{"compound": "Hf3SiO8", "space_group": "Immm", "method": "r2SCAN", "heat of formation [eV atom⁻¹]": -3.54}
{"compound": "Mg4Sn3SiP8", "space_group": "No. 156", "method": "PET-OMat-S (machine-learned potential)", "heat of formation [eV atom⁻¹]": -0.26}
{"compound": "tin rhenium telluride SnReTe4", "space_group": "No. 187", "method": "rev-vdW-DF2", "heat of formation [eV atom⁻¹]": 0.14}
{"compound": "In2GaPAs2", "space_group": "No. 8", "method": "PBE", "remark": "doubtful: it includes the strain energy of another functional's geometry", "heat of formation [eV atom⁻¹]": -0.27}